Computed values

When N2H4* → NH2NH* + H* on Rh(211) precovered with 2.8 CH2CHCH2/nm² (1.07 nm² cell) is calculated with harmonic transition-state theory on optB88-vdW//rev-vdW-DF2 (remark: the same calculation in rev-vdW-DF2 missed its lab check on clean surfaces' barriers; the layer rearranges into a higher form than its reference, and a lower one may exist), the base-10 logarithm of the per-site reverse rate constant in s⁻¹ at 300 °C and unit coverages is 5.6.
When the gas-phase abstraction SiBr4 + GeH3 → SiBr3 + GeH3Br is calculated with r2SCAN-D4//ωB97X-D3(BJ) (remark: the same calculation in ωB97M-V missed its lab check on activation energies), the activation enthalpy at 298 K relative to the separated reactants on the doublet surface is 19.6 kJ/mol.
When the point defect As_Se in wurtzite cadmium(II) selenide (space group P63mc) is calculated with DD-RSH-CAM (remark: unreliable, as a larger cell changes the relaxation energy greatly; this method missed its lab check on levels), the lattice relaxation energy for electron capture by the 0 charge state is 0.38 eV.
We ran r2SCAN meta-GGA on a near-interface V_Si in the Hf0.5Zr0.5O2/SiO2/Si(001) gate stack (7.2 Å into the Si from interface 1, the upper (001) face of Si against SiO2, at a site bonded to 4 Si) (remark: one site in one model; one charge is only metastable; a nearby site is lower; a lower state of another sort isn't counted; the same calculation in HSE06 missed its lab check) and found that its (+2/+1) charge transition level above the Si VBM is -0.29 eV.
When an O atom (bonded to 3 Hf at 2.03 to 2.16 Å; 0.5 Å from the defect's centre; 3.7 Å into the monoclinic HfO2(010) from the electrode's outer plane) at an O vacancy (4.1 Å into the monoclinic HfO2(010) from the electrode's outer plane) in a stack of m-HfO2(010) between Pt(111) electrodes is calculated with PBEsol ΔSCF on r2SCAN geometries (remark: atoms' shifts narrowly missed their lab check; one small model of the interface; atoms move off their sites; the defect has rebonded away from its first site), the ΔE_B(O 1s) relative to the same atom in the defect-free system is 0.68 eV, the initial-state part of the defect-induced O 1s BE shift (same atom, with vs. without the defect) is -0.01 eV and the final-state (screening) contribution to the O 1s binding energy shift relative to the same atom in the defect-free structure is 0.69 eV.
We ran HSE06 hybrid DFT on a Si DB (N_3 back-bonds) with added S, Si3N4 on polar GaN, near-interface (1.0 Å into the amorphous Si3N4 from interface 2, the N face, (000-1), of GaN against Si3N4) (remark: one site in one model; the site was built around H, so may be tight; a lower structure may be missing; not checked against measurements) and found that its S binding energy at fixed charge state q = 0 (free-atom reference, positive = bound) is 3.07 eV.
We ran HSE06 hybrid DFT on the point defect Cu_Si in 3C-carborundum (space group F-43m) (3C polytype, charge +1, spin 1, about C3v symmetry, nucleus: Si with 4 C at 1.87 to 1.89 Å, 3.11 Å from the atom with the most spin, mean of 6 alike) and found that its spin density integrated over the atom's Voronoi cell is 0.010 electrons, its s contribution to the site's PAW-sphere spin magnetisation is -0.002 electrons, its p-projected spin magnetization within the atom's PAW sphere is -0.002 electrons and its atomic d spin population ρ_d (PAW sphere) is 0.009 electrons.
When indium on the hafnium site near the interface of a-HfO2 on a-InGa3Zn2O8 (5.7 Å into the amorphous HfO2 from interface 1, at a site bonded to 7 O) is calculated with r2SCAN meta-GGA (remark: one site in one model; the glass itself may hold the carrier; involves a charge at which the stack's own anions bond to each other; the same calculation in HSE06 missed its lab check), the Fermi level above the amorphous InGa3Zn2O8 VBM at which charge states +1 and -1 have equal formation energy is 0.71 eV.
When the (Al_Hf + La_Zr) complex in HfZrO4 (hafnium zirconate) (space group Pc) (polar orthorhombic phase, Hf and Zr in alternate (001) planes, charge -2) is calculated with r2SCAN meta-GGA, the Bader charge on a single O atom at 4.2 Å from the defect centre is -1.35 e, the Bader charge on a single O atom at 4.3 Å from the defect centre is -1.33 e and the Bader charge on a single Zr atom at 4.5 Å from the defect centre is 2.66 e.
We ran rev-vdW-DF2 on the loss of one Cl atom from adsorbed MoCl5 to the Mo(321) surface, leaving MoCl4* and Cl*, at an aluminum precoverage of 5.4 atoms per nm² (1.11 nm² cell) (remark: this method missed its lab check on clean surfaces' barriers; the clean surface was searched harder than the layer; the clean surface's value is doubtful) and found that its change in transition-state energy from the clean surface, with both energies relative to the gas is 2.20 eV.
We ran PBEsol on r2SCAN geometries on Ta migration by the vacancy mechanism in Ti2CN (space group I41/amd) (an ordered alloy, on Ti's site, paired with a vacancy of Ti) (remark: not checked against measurements) and found that its vacancy–solute binding energy, positive for attraction is 0.25 eV.
When the etch step HF(g) → F (on 1 Ta) + H (on 1 C) (HF breaking its H-F bond) on TaC(100) at zero adsorbate coverage (1.29 nm² cell) is calculated with r2SCAN+rVV10 (remark: not checked against measurements), the E_a from the adsorbed state is 0.05 eV, the relative energy of the transition state, with the separated reactants as zero is -0.50 eV and the reverse barrier is 0.92 eV.